harmonic transition-state theory on optB88-vdW//rev-vdW-DF2 gives SiH3Cl* → SiH2Cl* + H* on Si/Ti-terminated Ti5Si3(0001) (remark: the same calculation in rev-vdW-DF2 missed its lab check on barriers; the saddle has no imaginary mode on a rigid slab; the program warned about an electronic state; the barrier may be too low, as DFT didn't follow the whole path; it probably has a faster way to split) a log10 of the reactive sticking coefficient at 300 °C of 0.0.
harmonic transition-state theory on RPBE//rev-vdW-DF2 gives Si2H6(ads) → SiH3SiH2(ads) + H(ads) on acetylacetonate-covered Ru(0001) (2.5 ligands/nm²) (1.59 nm² cell, acac: acetylacetonate) (remark: any barrier to entering the layer is left out) a log10 of the unblocked reaction probability per gas-surface encounter at 300 °C (no blocking by the layer) of 0.0.
harmonic transition-state theory on RPBE//rev-vdW-DF2 gives the reaction Ni(tmeda)Cl2* → Ni(CH3N(CH2)CH2CH2N(CH3)CH3)Cl2* + H* on Al/Ni-terminated NiAl(110) precovered with 21.9 Ni per nm² (1.64 nm² cell, tmeda: tetramethylethylenediamine) (remark: may include the slab's own magnetism; the program warned about an electronic state; may be too fast, as any rise to the separated fragments isn't counted; may be bound too weakly, as this method favours another spin) a log10 of the reactive sticking coefficient at 300 °C of -5.4.
harmonic transition-state theory on rev-vdW-DF2 predicts that the reaction Al(CH3)2Cl* → Al(CH3)Cl* + CH3* on Al/Sc-terminated Al3Sc(111) precovered with 2.5 (MeCp) per nm² (2.03 nm² cell) (remark: this method missed its lab check on clean surfaces' barriers; the surface itself rearranges; the layer rearranges into a higher form than its reference, and a lower one may exist; may include a further rebuilding of the surface; any barrier to entering the layer is left out; may be too fast, as any rise to the separated fragments isn't counted) has a log10 of the unblocked reaction probability per gas-surface encounter at 300 °C (no blocking by the layer) of -3.8.
harmonic transition-state theory on optB88-vdW//rev-vdW-DF2 gives surface reaction SiH3CH3* → CH3* + SiH3* over Si-terminated C54-phase TiSi2(111) pre-covered by 8.8 Br atoms per square nanometre (1.36 nm² cell) (remark: the same calculation in rev-vdW-DF2 missed its lab check on clean surfaces' barriers; the layer has a lower arrangement that the search missed; the surface itself rearranges; the search may have missed a lower arrangement of the layer; may include a further rebuilding of the surface; the layer is metastable; only an estimate, as no saddle converged) a log10 of the unblocked reaction probability per gas-surface encounter at 300 °C (no blocking by the layer) of -23.2.
harmonic transition-state theory on rev-vdW-DF2 gives the reaction Ir(C2H4)2(Cp)* → Ir(cyclo[CCHCHCHCH])(C2H4)2* + H* on Ir(111) precovered with 1.9 (Cp) per nm² (1.61 nm² cell) (remark: this method missed its lab check on clean surfaces' barriers; the layer has a lower arrangement that the search missed; the barrier may be too high, as the path starts above the reactants' lowest state; any barrier to entering the layer is left out; may be too fast, as any rise to the separated fragments isn't counted) a log10 of the unblocked reaction probability per gas-surface encounter at 300 °C (no blocking by the layer) of -0.1.
harmonic transition-state theory on rev-vdW-DF2 predicts that the reaction Mo((CH3)3CN)2(N(CH3)2)2* → Mo((CH3)3CN)2(N(CH3)2)* + N(CH3)2* on Mo(321) precovered with 1.8 (CH3)3CN per nm² (1.67 nm² cell) (remark: this method missed its lab check on clean surfaces' barriers; may be too fast, as any rise to the separated fragments isn't counted) has a log10 of the unblocked reaction probability per gas-surface encounter at 300 °C (no blocking by the layer) of 0.0.
harmonic transition-state theory on RPBE//rev-vdW-DF2 predicts that the reaction CoCp(CO)2* → Co(cyclo[CCHCHCHCH])(CO)2* + H* on Co/Si-terminated CoSi(100) precovered with 14.1 Si per nm² (1.56 nm² cell) (remark: the barrier may be too high, as the path starts above the reactants' lowest state; the surface itself rearranges; may be too fast, as any rise to the separated fragments isn't counted) has a log10 of the reactive sticking coefficient at 300 °C of -16.0.
harmonic transition-state theory on r2SCAN+rVV10//rev-vdW-DF2 gives SiH2Cl2* dissociation into SiHCl2* and H* on Si-terminated Mo3Si(110) with 5.9 preadsorbed I atoms per nm² (1.35 nm² cell) (remark: the same calculation in rev-vdW-DF2 missed its lab check on clean surfaces' barriers; any barrier to entering the layer is left out) a log10 of the unblocked reaction probability per gas-surface encounter at 300 °C (no blocking by the layer) of -11.4.
harmonic transition-state theory on rev-vdW-DF2 predicts that the reaction Rh(CH2CHCHCH2)(Cp)* → Rh(CH2CHCHCH2)* + (Cp)* on Rh(111) precovered with 5.7 NH per nm² (1.57 nm² cell) (remark: this method missed its lab check on clean surfaces' barriers; may be too fast, as any rise to the separated fragments isn't counted) has a log10 of the unblocked reaction probability per gas-surface encounter at 300 °C (no blocking by the layer) of 0.0.
harmonic transition-state theory on RPBE//rev-vdW-DF2 predicts that the reaction SiH2Br2* → SiH2Br* + Br* on Sc/Si-terminated ScSi(010) (axes c < a < b) (remark: it probably has a faster way to split; no saddle was found on the path) has a log10 of the reactive sticking coefficient at 300 °C of 0.0.
harmonic transition-state theory on r2SCAN+rVV10//rev-vdW-DF2 predicts that RhF6* → RhF5* + F* on Si-terminated RhSi(011) (MnP type, b < a < c) with 12.6 H nm⁻² preadsorbed (1.58 nm² cell) (remark: the same calculation in rev-vdW-DF2 missed its lab check on clean surfaces' barriers; any barrier to entering the layer is left out; may be too fast, as any rise to the separated fragments isn't counted) has a log10 of the unblocked reaction probability per gas-surface encounter at 300 °C (no blocking by the layer) of 0.0.
harmonic transition-state theory on RPBE//rev-vdW-DF2 gives the reaction Ru(tmm)(CO)3* → Ru(CH2C(CH)CH2)(CO)3* + H* on Al-terminated RuAl(100) precovered with 3.1 CH3CH(CH2)CH3 per nm² (1.61 nm² cell, tmm: trimethylenemethane) (remark: may be too fast, as any rise to the separated fragments isn't counted) a log10 of the unblocked reaction probability per gas-surface encounter at 300 °C (no blocking by the layer) of -32.4.
harmonic transition-state theory on optB88-vdW//rev-vdW-DF2 gives AlI3* dissociation into AlI2* and I* on Al-terminated Al3Ta(110) with 8.6 preadsorbed Cl atoms per nm² (1.4 nm² cell) (remark: the same calculation in rev-vdW-DF2 missed its lab check on clean surfaces' barriers; the layer has a lower arrangement that the search missed; the surface itself rearranges; counts from the reactant's rearranged layer; may include a further rebuilding of the surface; may be too fast, as any rise to the separated fragments isn't counted) a log10 of the unblocked reaction probability per gas-surface encounter at 300 °C (no blocking by the layer) of -7.4.
harmonic transition-state theory on rev-vdW-DF2 predicts that the reaction Mo(N(CH3)2)4* → Mo(N(CH3)2)3* + N(CH3)2* on Si-terminated tetragonal MoSi2(112) precovered with 4.8 H per nm² (1.65 nm² cell) (remark: this method missed its lab check on clean surfaces' barriers; the saddle has no imaginary mode on a rigid slab; the surface itself rearranges; any barrier to entering the layer is left out; may be too fast, as any rise to the separated fragments isn't counted) has a log10 of the unblocked reaction probability per gas-surface encounter at 300 °C (no blocking by the layer) of 0.0.
harmonic transition-state theory on optB88-vdW//rev-vdW-DF2 gives SiH3Cl* dissociation into SiH2Cl* and H* on Si-terminated NbSi2(10-12) with 9.1 preadsorbed Cl atoms per nm² (1.53 nm² cell) (remark: the same calculation in rev-vdW-DF2 missed its lab check on clean surfaces' barriers; the layer has a lower arrangement that the search missed; the surface itself rearranges; counts from the reactant's rearranged layer; the top may be too high, as its layer is in a higher form than the reactant's; the search may have missed a lower arrangement of the layer; may include a further rebuilding of the surface; the barrier may be far too high, as the top wasn't joined to the reactant; no saddle, as the path falls straight to the products) a log10 of the unblocked reaction probability per gas-surface encounter at 300 °C (no blocking by the layer) of -8.2.
harmonic transition-state theory on rev-vdW-DF2 gives the reaction SiH2Cl2* → SiH2Cl* + Cl* on Si-terminated tetragonal WSi2(112) precovered with 6.4 Br per nm² (1.24 nm² cell) (remark: this method missed its lab check on clean surfaces' barriers; the layer has a lower arrangement that the search missed; the surface itself rearranges) a log10 of the unblocked reaction probability per gas-surface encounter at 300 °C (no blocking by the layer) of -18.0.
harmonic transition-state theory on RPBE//rev-vdW-DF2 gives the reaction CoCp(CO)2* → Co(cyclo[CCHCHCHCH])(CO)2* + H* on Si-terminated CoSi2(111) precovered with 8.1 Cl per nm² (1.49 nm² cell) (remark: the surface itself rearranges; the layer rearranges into a higher form than its reference, and a lower one may exist; may be too fast, as any rise to the separated fragments isn't counted) a log10 of the unblocked reaction probability per gas-surface encounter at 300 °C (no blocking by the layer) of -39.9.
harmonic transition-state theory on RPBE//rev-vdW-DF2 predicts that the reaction Al(CH3CH(CH2)CH3)3* → Al(CH3CH(CH2)CH3)2* + CH3CH(CH2)CH3* on Al-terminated θ-CuAl2(001) precovered with 2.7 (Cp) per nm² (1.83 nm² cell) (remark: the barrier may be too high, as the path starts above the reactants' lowest state; a lower path, on which other bonds change too, may exist; may be too fast, as any rise to the separated fragments isn't counted) has a log10 of the unblocked reaction probability per gas-surface encounter at 300 °C (no blocking by the layer) of -31.9.
harmonic transition-state theory on r2SCAN+rVV10//rev-vdW-DF2 gives the reaction NiCp(NO)* → Ni(NO)* + (Cp)* on Ni/Si-terminated NiSi(111) precovered with 2.6 N(CH3)2 per nm² (1.16 nm² cell) (remark: the same calculation in rev-vdW-DF2 missed its lab check on clean surfaces' barriers; the layer rearranges into a higher form than its reference, and a lower one may exist; the path may rise further; only an estimate, as no saddle converged; may be too fast, as any rise to the separated fragments isn't counted) a log10 of the unblocked reaction probability per gas-surface encounter at 300 °C (no blocking by the layer) of 0.0.
harmonic transition-state theory on RPBE//rev-vdW-DF2 predicts that the reaction SiH2I2* → SiH2I* + I* on Si-terminated TaSi2(10-12) precovered with 9.2 Cl per nm² (1.53 nm² cell) (remark: the layer has a lower arrangement that the search missed; the barrier may be too high, as the path starts above the reactants' lowest state; the surface itself rearranges; counts from the reactant's rearranged layer; the top may be too high, as its layer is in a higher form than the reactant's; may include a further rebuilding of the surface; the layer is metastable; DFT didn't follow the whole path) has a log10 of the unblocked reaction probability per gas-surface encounter at 300 °C (no blocking by the layer) of -40.5.